NSc₃Zn in Pm3̄m | r2SCAN | DOS at EF: 0.23 per eV per atom
Cu₂FrPo₂Rb in Cm | r²SCAN+rVV10 | mean atoms-in-molecules (AIM) basin volume for Fr: 43.4 Å³ | mean atoms-in-molecules (AIM) basin volume for Rb: 32.2 Å³ | mean atoms-in-molecules (AIM) basin volume for Cu: 19.1 Å³ | mean atoms-in-molecules (AIM) basin volume for Po: 50.2 Å³
Hf₃Ru₄Zn in P4/mmm | r2SCAN | lightness (L*): 76 | CIE a*: -1 | colour coordinate b*: 4 | C*: 5
TaNbC in P3m1 | r2SCAN | modulus of rigidity (G): 130 GPa | elastic modulus: 333 GPa | Poisson's ratio ν: 0.28 | calculated density: 11.3 g/cm^3 | bulk modulus B: 253 GPa | universal elastic anisotropy (AU): 0.74